Computed values

Crystal & Space group & lab value & Theory & Result \\
\hline
α-germanium & - & Poisson's ratio = 0.28, longitudinal speed of sound = 5400 m/s (low frequency), transverse speed of sound = 3.207 km/s (cubic, 0 K), Debye temperature = 374 K & PBEsol & Poisson's ratio (Voigt–Reuss–Hill average) 0.219; polycrystalline longitudinal sound velocity 5.004 km s⁻¹; polycrystalline transverse sound velocity 3.002 km s⁻¹; elastic Debye temperature θ$_D$ 347.7 K \\
SrPd$_4$In intermetallic & F$\bar{4}$3m, #216 & - & HSE06 & Poisson's ratio (Voigt–Reuss–Hill average) 0.411 \\
Zn$_3$AsPO$_8$ & P1, #1 & - & PBEsol & Poisson's ratio (Voigt–Reuss–Hill average) 0.304; polycrystalline longitudinal sound velocity 5.280 km s⁻¹; polycrystalline transverse sound velocity 2.802 km s⁻¹; elastic Debye temperature θ$_D$ 411.2 K \\
YLuCl$_6$ (yttrium lutetium chloride) & Fm$\bar{3}$m, #225 & - & PET-MAD-S 1.6 (machine-learned potential) & Poisson's ratio (Voigt–Reuss–Hill average) 0.303; polycrystalline longitudinal sound velocity 4.689 km s⁻¹; polycrystalline transverse sound velocity 2.495 km s⁻¹; elastic Debye temperature θ$_D$ 252.1 K \\